Computed values

| formula | space group | system | theory | remark | result |
|---|---|---|---|---|---|
| c-BN | - | missing nitrogen atom complexed with carbon on the nitrogen site, charge +2, Cs symmetry, local vibrational mode: the only one, mainly a stretch of B-C | HSE06 at r²SCAN's lattice | may lie within the host's longitudinal optical band | harmonic wavenumber ν̃ 1400 1/cm |
| amorphous mixed oxide of indium, gallium and zinc in the atomic proportions 1:4:1 | - | Ga atom (bonded to 4 O; 3.89 Å from the defect) at an O vacancy (charge +2; the missing O was bonded to 2 Ga and 1 Zn; nearest metals Ga at 1.9 Å, Zn at 2.1 Å, Ga at 2.6 Å, Ga at 3.4 Å and Ga at 3.4 Å) | r2SCAN | not checked against measurements; a learned potential made the glass; includes a lasting rearrangement of the glass; without the cell's charged background, about 0.2 eV higher per unit of positive charge; with the core hole its sign may differ | Ga 1s binding energy shift in the initial-state approximation, relative to the Ga mean in the pristine film -0.15 eV; initial-state contribution to the Ga 1s binding energy shift, referenced to the same atom with no defect present -0.07 eV |
| wet-chemical oxidation of the Si-C bond of Si(OH)F2-CH3 (low-k organosilicate cluster model) by aqueous HO2⁻ | - | 3 further explicit waters, etchant at 1 mol/L, multistep oxidation | ωB97M-V/SMD//B3LYP-D4 | this method missed its lab check; probably too high, as this functional overestimates saddles with a long O-O bond | Gibbs free energy barrier at 25 °C (largest rise from the reactants or any preceding minimum) 117.0 kJ mol⁻¹; log10 of the pseudo-first-order Eyring rate constant per bond in s⁻¹ at 25 °C and 1 mol/L etchant -7.7; log_10 of the per-bond second-order Eyring rate constant (M⁻¹ s⁻¹) at 25 °C in the dilute limit -4.3 |
| hexagonal GaN | P6_3mc | Se substituting for N at an a-type threading edge dislocation (TED), Burgers vector 1/3⟨11-20⟩, line along [0001], glide plane (1-100), core structure: 5/7 ring, one defect per 10.4 Å of line | dielectric-dependent r²SCAN hybrid on r²SCAN geometries | the same calculation in r2SCAN missed its lab check in Si | E_b to the dislocation (q = +1, E_b > 0 attractive) 2.36 eV |
| HfSe2-supported HfSSe layer (S-Hf-Se bottom to top) in AbC CbA registry | - | sites lettered from the bottom, anions in capitals, strained to a common lattice | optB86b-vdW | not checked against measurements; sensitive to the choice of valence shells | total energy relative to the AbC AcB stacking 62.76 meV per unit cell; distance from the top atomic plane of the lower layer to the bottom atomic plane of the upper layer 3.560 Å |
| AlSb (F-43m) with Si replacing 3.12% of the Sb atoms (5.4×10²⁰ cm⁻³) | - | periodic array of neutral dopants, at the undoped r2SCAN+rVV10 lattice, no spin-orbit coupling | LAK on r²SCAN geometries | not checked against measurements | L-valley energy relative to the conduction band minimum in the undoped host 0.216 eV; L-valley energy shift with respect to the CB edge due to doping -0.002 eV; position of the Γ conduction-band minimum relative to E_c before doping 0.706 eV; doping-induced shift of the Γ valley relative to the conduction band edge -0.009 eV |
| Ir(111), with a quarter layer of O in fcc hollows (2×2) | - | Ti atom (in I3Ti; bonded to 3 I, and to O and 2 Ir of the surface) of reacted TiI4 (split into I3Ti (on Ir and O) and I (on Ir)), coverage 0.98 per nm² | PBEsol ΔSCF on r²SCAN+rVV10 geometries | not checked against measurements; other products may be lower; less sure for a transition metal in a compound | core-level Ti 2p3/2 binding-energy shift (relative to Ti bonded to 4 I in gaseous titanium tetraiodide, after adding the adsorbate-free surface's work function) -2.12 eV |
| the aqueous equilibrium [Ru(C2H8N2)(H2O)4]²⁺ + C2H8N2 ⇌ [Ru(C2H8N2)2(H2O)2]²⁺ + 2 H2O | - | ligand, in any protonation state: ethylenediamine | ωB97M-V/C-PCM//B3LYP-D4 with no outer waters | the same calculation in ωB97M-V/SMD missed its lab check | log10 of the stability constant at 25 °C 22.6 |